| Formula | Space group | Method | V/N [A^3/atom] |
|---|---|---|---|
| NbPd5Ag2 | I4/mmm | DFT (r2SCAN) | 16 |
| YAg8 | I4/mmm, No. 139 | DFT (r2SCAN) | 19 |